Task: estimate the transition-state theory on optB88-vdW//r²SCAN+rVV10 result for the reaction Ru(tmm)(CO)3 → C7H5O3Ru* + H* (by C-H scission; Ru(tmm)(CO)3 = tricarbonyl(trimethylenemethane)ruthenium) at a full inhibitor layer of butanal (bound by butanal → C4H7O* + ½ H2; 4.0 per nm²), less one molecule per cell, on clean tungsten (110) surface (cell footprint 1.48 nm², gas pressure set to 10 Pa) (remark: not checked against measurements; from a constrained structure, not a true saddle; no path to this product was searched; the inhibitors move aside, over an unknown barrier; the top may be a constrained point on the way into the layer; with estimated vibrations).
Answer: log10 of the net turnover frequency in s⁻¹ at 150 °C, neglecting competing reactions -5.4, log10 of the net turnover frequency in s⁻¹ at 250 °C, neglecting competing reactions -5.0 and log10 of the net turnover frequency in s⁻¹ at 350 °C, neglecting competing reactions -4.7

Q: What does rev-vdW-DF2//r²SCAN+rVV10 give for the reaction Hf(NMe2)4 → Hf(NMe2)3* + NMe2* (Hf(NMe2)4 = tetrakis(dimethylamido)hafnium) at a full inhibitor layer of 1,2-ethanedithiol (bound by ethanedithiol → C2H5S2* + ½ H2; 3.2 per nm²), less one molecule per cell, on clean ruthenium (0001) surface (in-plane cell area 1.57 nm²) (remark: not checked against measurements; an unconfirmed saddle; the inhibitors move aside, over an unknown barrier)?
A: The saddle-point energy relative to the isolated reactants is 0.23 eV, the reaction barrier from the adsorbed state is 1.19 eV and the ETS(inhibited) − ETS(uninhibited), each at its best site is 2.79 eV.

Task: estimate the transition-state theory on rev-vdW-DF2//r²SCAN+rVV10 result for the reaction C2F3O2* + H2O → CF3COOH + OH* at a full inhibitor layer of CF3COOH (bound by CF3COOH + OH* → C2O2F3* + H2O; 3.4 per nm²) on amorphous SiO2 with 4.1 OH per nm² (1.45 nm² cell, gas at 10 Pa) (remark: r2SCAN+rVV10 missed its lab check on layers' densities and losses; one patch of a glass that a learned potential made; the slab has a lower form; with estimated vibrations).
Answer: Arrhenius activation energy for desorption of the gaseous product at 250 °C 0.60 eV and decadic logarithm of the rate constant for release of the gaseous product from the surface in s⁻¹ at 250 °C 11.5

Q: What does transition-state theory on rev-vdW-DF2//r²SCAN+rVV10 give for the reaction Ru(tmm)(CO)3 → Ru(tmm)(CO)2* + CO* (Ru(tmm)(CO)3 = tricarbonyl(trimethylenemethane)ruthenium) at a full inhibitor layer of phenol (bound by phenol → C6H5O* + ½ H2; 5.6 per nm²) on bare TiN(100) (1.78 nm² cell, gas at 10 Pa) (remark: not checked against measurements; a surface atom is drawn up, over an unknown barrier; from a constrained structure, not a true saddle; the final products' energy is unknown; with estimated vibrations)?
A: The log10 of the net turnover frequency in s⁻¹ at 150 °C, neglecting competing reactions is -70.4, the log10 of the net turnover frequency in s⁻¹ at 250 °C, neglecting competing reactions is -57.4 and the log10 of the net turnover frequency in s⁻¹ at 350 °C, neglecting competing reactions is -48.6.

Q: What does optB88-vdW//r²SCAN+rVV10 give for the reaction Ru(CO)3(dmbd·H)* + H2 → Ru(CO)2(dmbd·H)(H2)* + CO on amorphous WO3 with 4.1 OH per nm² (a model of tungsten's native oxide), carrying the product of O-H* + Ru(dmbd)(CO)3 → O-Ru(CO)3(dmbd·H)* (1.46 nm² cell) (remark: not checked against measurements; one patch of a glass that a learned potential made; the ligand could probably leave far faster unaided; the saddle may be that of another motion)?
A: The reaction barrier from the adsorbed state is 1.34 eV and the saddle-point energy relative to the isolated reactants is 1.18 eV.

Task: estimate the ωB97M-V//r²SCAN+rVV10 result for the reaction Hf(NEtMe)4 → Hf(NEtMe)3* + NEtMe* (Hf(NEtMe)4 = tetrakis(ethylmethylamido)hafnium) on amorphous HfO2 surface with an OH density of 6.7 nm⁻² (in-plane cell area 1.19 nm²) (remark: not checked against measurements; one patch of a glass that a learned potential made).
Answer: E(adsorbed products) − E(separated reactants) -1.13 eV

Q: What does transition-state theory on r²SCAN+rVV10 give for the reaction O-H* + Ru(tmm)(CO)3 → O-Ru(CO)3(tmm·H)* (Ru(tmm)(CO)3 = tricarbonyl(trimethylenemethane)ruthenium) at a full inhibitor layer of butylphosphonic acid (bound by BuPO3H2 → PC4H10O3* + H*; 2.8 per nm²) on model of the native oxide film on cobalt, wurtzite CoO(0001) with bridging OH at a surface density of 5.7 nm⁻² (cell footprint 1.40 nm², gas pressure set to 10 Pa) (remark: not checked against measurements; a higher saddle may lie on the way; a product has no bond to the surface, and might desorb; a surface atom is drawn up, over an unknown barrier; an unconfirmed saddle; other bonds change too; the product can fall back, so it assumes a further step that takes 1 s; the true top may be higher; with estimated vibrations)?
A: The log10 of the net turnover frequency in s⁻¹ at 150 °C, neglecting competing reactions is -10.9, the log10 of the net turnover frequency in s⁻¹ at 250 °C, neglecting competing reactions is -11.5 and the log10 of the net turnover frequency in s⁻¹ at 350 °C, neglecting competing reactions is -11.8.

Task: estimate the r²SCAN+rVV10 result for the reaction O-H* + Ru(tmm)(CO)3 → O-Ru(CO)3(tmm·H)* (Ru(tmm)(CO)3 = tricarbonyl(trimethylenemethane)ruthenium) at a full inhibitor layer of (dimethylamino)trimethylsilane (bound by SiMe3(NMe2) + H* → SiC3H9* + C2H7N; 3.4 per nm²), less one molecule per cell, on (2×1)-reconstructed Si(100) with each dimer capped by one OH and one H (OH groups all on the same side of the row) (in-plane cell area 1.18 nm²) (remark: not checked against measurements).
Answer: saddle-point energy relative to the isolated reactants 0.88 eV, reaction barrier from the adsorbed state 1.63 eV, ETS(inhibited) − ETS(uninhibited), each at its best site 0.42 eV and E(adsorbed products) − E(separated reactants) 0.12 eV

Task: estimate the transition-state theory on rev-vdW-DF2//r²SCAN+rVV10 result for the reaction [C4H9S]* + Ru(tmm)(CO)3 → [C4H9S]Ru(tmm)(CO)2* + CO (Ru(tmm)(CO)3 = tricarbonyl(trimethylenemethane)ruthenium) at a full inhibitor layer of butanethiol (bound by BuSH → C4H9S* + ½ H2; 6.1 per nm²) on clean copper (111) surface (cell footprint 1.48 nm², gas pressure set to 10 Pa) (remark: not checked against measurements; from a constrained structure, not a true saddle; with estimated vibrations).
Answer: lg(k/s⁻¹) for the reaction starting from the adsorbed state, 250 °C -61.7

Task: estimate the transition-state theory on r²SCAN+rVV10 result for the reaction Ge-H* + Ru(EtCp)2 → Ge-Ru(EtCp)* + EtCpH (Ru(EtCp)2 = bis(ethylcyclopentadienyl)ruthenium) on H/Si0.5Ge0.5(100)-(2×1) (two H per dimer, one on each atom) (cell footprint 1.22 nm², gas pressure set to 10 Pa) (remark: not checked against measurements; one random arrangement of the alloy).
Answer: Arrhenius activation energy for desorption of the gaseous product at 250 °C 1.30 eV, log10(ν_des / s⁻¹) of the gaseous product at 250 °C 19.6 and decadic logarithm of the rate constant for release of the gaseous product from the surface in s⁻¹ at 250 °C 7.1

Task: estimate the transition-state theory on HSE06-D3(BJ)//r²SCAN+rVV10 result for the reaction Si-H* + Hf(OtBu)4 → Si-OtBu* + HfH(OtBu)3 (Hf(OtBu)4 = tetrakis(tert-butoxo)hafnium) on 4H-SiC(0001), with one H on each top Si atom (1.56 nm² cell, gas at 10 Pa) (remark: r2SCAN+rVV10 missed its lab check on sticking probabilities; a lower path may exist; on the hexagonally stacked one of this polytype's two terraces; with estimated vibrations).
Answer: lg(k/s⁻¹) for the reaction starting from the adsorbed state, 250 °C -19.3

Q: What does HSE06-D3(BJ)//r²SCAN+rVV10 give for H2 adsorbed on amorphous MoO3 with 4.1 OH per nm² (a model of molybdenum's native oxide), carrying the product of O-H* + Ru(dmpd)2 → O-Ru(dmpd)* + Hdmpd (in-plane cell area 1.46 nm²) (remark: not checked against measurements; one patch of a glass that a learned potential made; the precursor's own reaction is doubtful)?
A: The adsorption energy for molecular (undissociated) adsorption, negative if favourable is -0.17 eV.